{"compound": "tetragonal ZrAl3 (zirconium trialuminide)", "space_group": "I4/mmm", "system": "D023 structure, in tension along [100], other stresses relaxed", "method": "r2SCAN", "remark": "past the first instability in r2SCAN", "minimum eigenvalue of the acoustic tensor at 12.5% tensile strain [GPa]": -0.1, "minimum eigenvalue of the acoustic tensor at 15% tensile strain [GPa]": -30.3, "minimum eigenvalue of the acoustic tensor at 17.5% tensile strain [GPa]": -26.0}